Simulation summary

When a regular As-As bond with added H near the interface of Al2O3 on As-terminated GaAs(001) (1.0 Å into the GaAs from interface 1, the upper As-terminated (001) face of GaAs against Al2O3) is calculated with HSE06 hybrid DFT (remark: one site in one model; includes a wider rearrangement of the stack; this method missed its lab check), the thermodynamic charge-state transition energy (+1/-1) from the valence band top of GaAs is 0.26 eV.
When O interstitial in amorphous In-Ga-Zn-O (In:Ga:Zn = 1:3:2) (where the defect of charge 0 is a peroxide species, each O coordinated to Ga and Zn, the first at 1.92 and 2.12 Å, the second at 1.89 and 2.00 Å, respectively) is calculated with HSE06 (relaxed in HSE06) (remark: a learned potential made the glass; not checked against measurements, and a related check on crystals missed; one site in one model; includes a lasting rearrangement of the glass), the trap depth E_c − E_t (-/2-) is 1.56 eV, the trap level E_t − E_v (0/2-) is 1.71 eV and the trap level E_t − E_v (-/2-) is 1.29 eV.